Calculated properties

[HISS+SOC] BiSb3S3Te3 (Pm): electron band mass = 0.17 mₑ
[HSE] CdSnSCl2 (Cmcm): electron band mass = 0.43 mₑ
[BEEF-vdW] HfSeHBr (R3m): electron band mass = 0.66 mₑ
[TASK] RhTeBr (C2/m), sheet, 3 layers (remark: doubtful): electron band mass = 0.38 mₑ
[rVV10] TiHf₃S₃Se₅ (No. 6), two-dimensional crystal, 2 layers (remark: doubtful: the gap is so narrow that the bands may be inverted): electron band mass = 0.37 mₑ
[TASK] AcFBrI (No. 160): electron band mass = 0.86 mₑ
[HSE] Zn2ZrTi3O10 (Cm) (remark: doubtful): electron band mass = 2.73 mₑ
[r2SCAN-L] Al₂GaP₂Sb (No. 8): electron band mass = 0.25 mₑ
[GGA-PBEsol] Cs8S2TeSe (C2/m) (remark: doubtful: it relaxed to a cell whose proportions differ from the given one's by over 8%): electron band mass = 0.33 mₑ
[HSE06+D3(BJ)] manganese(II) fluorosulfate (MnS₂O₆F₂) (No. 147), two-dimensional crystal, 3 layers: electron band mass = 0.58 mₑ
[r2SCAN-L] TlCl2Br (Cm): electron band mass = 0.57 mₑ
[r2SCAN-L] Sr₄Ba₄Si₃Ge (No. 215) (remark: doubtful: the gap is so narrow that the bands may be inverted): electron band mass = 1.10 mₑ
[WC] Y2CuAgSe4 (Pm): electron band mass = 0.53 mₑ
[DFT-LDA] NbTeI₃ (No. 13): electron band mass = 0.84 mₑ
[r²SCAN] Ti₂HfLa₄O₁₂ (No. 148) (remark: doubtful): electron band mass = 1.86 mₑ
[rev-vdW-DF2] InSiTe₃ (No. 162), two-dimensional crystal, 2 layers: electron band mass = 0.28 mₑ